[PBEsol on r²SCAN+rVV10 geometries] a free-standing (001) film of 6 cation layers cut from antipolar orthorhombic (Pbca) Hf0.5Zr0.5O2, indexed on a 10.0 × 5.2 × 5.1 Å cell, Hf and Zr in alternate planes, bare, doped with 1 Ti for Hf per 53 Å² cell, dopants in the outermost cation layer (remark: not checked against measurements): dopant formation energy with rutile TiO₂ as source and monoclinic HfO₂ as sink = -0.593 eV per Ti, vacuum-level step change ΔΔE_vac (doped minus undoped, dopant side minus opposite side) = 0.08 eV
[r²SCAN+rVV10] unsupported (111) nanosheet comprising 6 cationic layers of orthorhombic Pca21-HfO₂, polar axis c, with 1 × (OH⁻ added on the positive face and H⁺ added on the negative face), doped with 1 Ti for Hf per 45 Å² cell, dopants in the middle layers (remark: not checked against measurements): dopant formation energy with rutile TiO₂ as source and monoclinic HfO₂ as sink = 0.396 eV per Ti